According to DFT (PBEsol), MgPdGa (space group P-62m) has a bulk modulus of 101 GPa.